Computed values

r2SCAN run on near-interfacial V_O defect with one F atom added, a-SiO2 on a-InGaZnO4, at a depth of 2.2 Å in amorphous InGaZnO4 from interface 2 (remark: one site in one model; the defect moves or rebonds away from this site; an unsure charge correction; a lower structure may be missing; not checked against measurements) finished: passivation reaction energy (negative if exothermic) exchanging atoms with F2 molecules (Fermi level at mid-gap of amorphous InGaZnO4) = -3.47 eV, passivation reaction energy (negative if exothermic) from HF, releasing 1/2 H2 (Fermi level at mid-gap of amorphous InGaZnO4) = -0.65 eV